{"formula": "In2GaSe4", "case": "neutral vacancy on the Se sublattice (next to 1 Ga) in a sheet, pure-element reservoirs, 28-atom supercell", "xc": "MACE-MPA-0 (machine-learned potential)", "formation energy E_f [eV]": 0.91}
{"formula": "TaNb2N3(10-10)", "sg": "R32", "case": "thickness t = 5.9 Å", "xc": "r²SCAN", "vacuum work function [eV]": 4.15}
{"formula": "Zn2SSe", "sg": "R3m", "case": "In incorporated on the Zn sublattice (next to 3 S and 1 Se), site fraction 1/14", "xc": "GGA-PBEsol", "a [Å]": 3.941, "unit-cell parameter c [Å]": 19.14, "avg. dopant–NN distance (4 neighbors) [Å]": 2.659, "atomic volume change ΔΩ/Ω0 [%]": 3.138}
{"formula": "Bi2Sb2SeTe5", "sg": "Cm", "xc": "GGA-PBEsol", "remark": "doubtful: the gap is so narrow that the bands may be crossed or inverted", "theoretical direct band gap [eV]": 0.046}